Calculations on Br2 C2 F4 (P2<sub>1</sub>/c) with r²SCAN+rVV10 yield a hole mass (at 6° from c) of 2.9 m_e, a hole mass (at 6° from the normal to the bc plane) of 4.8 m_e and a hole mass (along b) of 5.9 m_e.